Simulation summary

the gas-phase dissociative electron attachment e⁻ + C6F14 → n-C4F9⁻ + C2F5 (parent molecule: perfluorohexane) was studied in r²SCAN-D4//ωB97X-D3(BJ) (remark: not checked against measurements), where its thermochemical threshold energy at 0 K equals 1.47 eV.
Within RPBE, a near-interface dangling-bond defect on a C atom bonded to three Si atoms, in SiO2 on the polar (0001)/(000-1) surfaces of 4H-SiC (0.8 Å into the 4H-SiC from interface 2, the C face, (000-1), of 4H-SiC against SiO2, total charge 0, reaction: C• + H2 → C-H + H) (remark: one path at one site in one model; the same calculation in HSE06 missed its lab check) is found to have a forward barrier of 0.01 eV.
Within scalar-relativistic r²SCAN, a free pair of neutral cobalt and lead atoms (vs. Ecm, classical scattering on the repulsive part of V(r), lowest state found) (remark: not checked against measurements) is found to have a momentum-transfer cross section (at 100 eV) of 4.73 Å², a momentum-transfer cross section (at 300 eV) of 3.01 Å², a momentum-transfer cross section (at 1000 eV) of 1.68 Å² and a momentum-transfer cross section (at 3000 eV) of 0.931 Å².
a free pair of neutral cobalt and strontium atoms (lowest-energy state found, with respect to the isolated atoms) was studied in scalar-relativistic r²SCAN (remark: not checked against measurements), where its interaction energy (0.6 Å apart) equals 929.7 eV, its interaction energy (0.7 Å apart) equals 533.1 eV and its interaction energy (0.8 Å apart) equals 297.6 eV.